Computed values

Q: What does DFT (r2SCAN) give for CaGa2S4 (P21/c)?
A: The formation energy from the elements is -1.31 eV per atom.

Task: estimate the r2SCAN+rVV10 result for Cl5HgNaTl2 (#36).
Answer: formation energy from the elements -1.27 eV per atom

Q: What does DFT (r2SCAN) give for FeLaP2 (#129)?
A: The formation energy from the elements is -0.98 eV per atom.

Task: estimate the DFT (r2SCAN) result for InLa2Mg (#225).
Answer: formation energy from the elements -0.41 eV per atom

Q: What does r2SCAN+rVV10 give for LaIn2GaBr6 (R3)?
A: The formation energy from the elements is -1.24 eV per atom.

Q: What does r2SCAN+rVV10 give for C4H20MnN4Te2 (#15)?
A: The formation energy from the elements is -0.25 eV per atom.

Task: estimate the r2SCAN+rVV10 result for tellurium (#166).
Answer: formation energy from the elements 0.07 eV per atom
In the lab, Te (amorphous) shows a formation enthalpy of 2.7 kcal/mol (298 K, amorphous precipitate).

Q: What does DFT (r2SCAN) give for SrFe2AsN (Cmcm)?
A: The formation energy from the elements is -0.62 eV per atom.

Task: estimate the DFT (r2SCAN) result for CaYRu2In4 (Amm2).
Answer: formation energy from the elements -0.35 eV per atom

Task: estimate the DFT (r2SCAN) result for Ag2AuZr (#119).
Answer: formation energy from the elements -0.22 eV per atom

Task: estimate the DFT (r2SCAN) result for barium pyroborate (#2).
Answer: formation energy from the elements -2.97 eV per atom

Task: estimate the DFT (r2SCAN) result for GaYZn (#44).
Answer: formation energy from the elements -0.64 eV per atom

Q: What does DFT (r2SCAN) give for Al3Au4Mg (#139)?
A: The formation energy from the elements is -0.37 eV per atom.

Task: estimate the r2SCAN+rVV10 result for Cl2H6N2Sr (#12).
Answer: formation energy from the elements -1.07 eV per atom

Task: estimate the r2SCAN+rVV10 result for Ba2HfS4 (#11).
Answer: formation energy from the elements -2.16 eV per atom

Task: estimate the r2SCAN+U result for Mn2SiO5 (Pnnm).
Answer: formation energy from the elements -2.41 eV per atom